TM predicts that Cu3AgCd2Ge2Te8 (C2) (remark: doubtful: it includes the strain energy of another functional's geometry) has a formation energy referenced to the I-42m phases of Cu2CdGeTe4 and Ag2CdGeTe4 of 2.234 meV/atom.